compound	symmetry	case	method	remark	defect formation energy [eV]
RuNb<sub>7</sub>	#139	neutral Nb vacancy (V<sub>Nb</sub>) (site 1 of 3), 32-atom supercell, Nb-rich conditions	PET-OMat-S (machine-learned potential)	-	2.28
ordered CdS<sub>0.25</sub>Se<sub>0.625</sub>Te<sub>0.125</sub>	#8	neutral Te antisite on the Se site (Te<sub>Se</sub>) (site 5 of 5), 32-atom simulation cell, with respect to the elemental phases	DFT-PBEsol	-	0.51
RbCuF3	P4/mbm	neutral Rb interstitial, 30-atom cell, from the pure elements	DFT (r2SCAN)	-	1.46
Ge<sub>8</sub>Si<sub>5</sub>C<sub>3</sub>	#8	neutral Si vacancy (V<sub>Si</sub>) (site 5 of 5), 48-atom simulation cell, with respect to the elemental phases	PET-MAD-S 1.6 (machine-learned potential)	-	2.91
Rb2KTlBr4	P2/m	neutral Rb vacancy (site 2 of 2), 32-atom cell, from the pure elements	DFT (r2SCAN)	-	4.70
InScYN<sub>3</sub>	#5	neutral Sc antisite on the Y site (Sc<sub>Y</sub>) (site 2 of 2), 48-atom simulation cell, with respect to the elemental phases	SevenNet-l3i5+D3(BJ) (machine-learned potential)	-	-0.29
Ta2NbWS8	P3m1	neutral W vacancy, 48-atom cell, from the pure elements	PET-OMat-S (machine-learned potential)	doubtful: it includes the strain energy of another functional's geometry	6.08
ordered SnPtS<sub>0.5</sub>Se<sub>3.5</sub>	#1	neutral S antisite on the Sn site (S<sub>Sn</sub>), 36-atom simulation cell, with respect to the elemental phases	vdW-DF2	doubtful: it includes the strain energy of another functional's geometry	1.33